Pb2Sn2S2TeSe (Pm) by HSE06 (remark: doubtful: the step to a band edge, which was taken from another method's bands, may not hold here) → calculated E_g 0.00 eV
Pb3SnO4 (Pmm2) by PBE (remark: doubtful: it includes the strain energy of another functional's geometry) → ΔE_f -1.15 eV atom⁻¹
CdGeN2 (P3m1) by PET-OMAD-S (machine-learned potential) (remark: without LO-TO splitting) → ω_max(Γ) 839 1/cm
B20 rhodium monosilicide, antimony-on-silicon substitution, sublattice concentration 1/16 by PBE → a 4.756 Å, avg. dopant–NN distance (7 neighbors) 2.637 Å, change in cell volume per atom 2.370 %
hafnium(IV) oxide, thin (100)-oriented layer, ~9 Å thick, outermost Hf replaced by Sn by PBEsol → electron affinity χ 4.89 eV
BaSrTiHfO6 (I-4), (100) slab, 5.7 Å slab by MACE-MPA-0 (machine-learned potential) → E_surf 0.82 J/m2
cobalt monophosphide, thin (001)-oriented layer, ~11 Å thick, outermost P replaced by B by optB88-vdW → calculated E_g 0.00 eV
B33 ZrNi, (110) slab, 6.3 Å slab by PBE → WF 2.98 eV